First-principles data

1. Fe₂MoO₆ (space group Cc): r2SCAN+U cell volume per atom 12.6 A^3/atom
2. Ni₄Si₃ (space group Pmc2₁): r2SCAN cell volume per atom 11.4 A^3/atom
3. MgZn₂GaN₃ (space group Cm): r2SCAN cell volume per atom 11.7 A^3/atom
4. ordered Mg₀.₂₅Hg₀.₇₅O (space group Pmc2₁): r2SCAN+rVV10 cell volume per atom 14.7 A^3/atom
5. Zn₅O₄ (space group R3̄m): r2SCAN cell volume per atom 10.8 A^3/atom
6. Ti3Si (space group Pm-3n): r2SCAN cell volume per atom 15.6 A^3/atom
7. Be₄Ga₂Ge₃SiN₁₀ (space group C2): r2SCANh cell volume per atom 9.4 A^3/atom
8. Ag2HfVO5 (space group P-1): r2SCAN+U cell volume per atom 16.4 A^3/atom
9. ScNi₄Si₃ (space group P6₃/mmc): r2SCAN cell volume per atom 12.2 A^3/atom
10. TiGa₂Sn₂ (space group Immm): r2SCAN cell volume per atom 21.2 A^3/atom
11. Cu₂MnFeO₄ (space group P1̄): r2SCAN+U cell volume per atom 11.5 A^3/atom
12. MgHfTi2C2 (space group P63/mmc): r2SCAN cell volume per atom 14.7 A^3/atom